| crystal | method | remark | ΔH‡ (298 K, singlet path, vs. separated reactants) [kJ mol⁻¹] |
|---|---|---|---|
| vapor-phase ligand metathesis of SiF₄ with SiH(CH₃)₃ giving SiHF₃ and SiF(CH₃)₃ | ωB97M-V//ωB97X-D3(BJ) | not checked against measurements | 138.3 |